Computed values

AM05 predicts that GaAlAsSb (P3m1) has a ΔE_f of -0.23 eV per atom.
PBE+U predicts that lanthanum silver chromium oxide (La4AgCrO8) (Cmmm) has a ΔE_f of -2.99 eV per atom.
PET-OMat-S (machine-learned potential) predicts that ZrHfGe2 (Immm) has a ΔE_f of -0.54 eV per atom.
LDA predicts that rubidium lithium barium selenide (RbLi2BaSe4) (I4mm) has a ΔE_f of -1.24 eV per atom.